According to PBE0-D3(BJ)//ωB97X-D3(BJ), the gas-phase DEA channel CuCl(NH2) + e⁻ → CuCl + NH2⁻ (remark: not checked against measurements; the double hybrid and the other functionals disagree) has a thermochemical threshold energy at 0 K of 1.88 eV.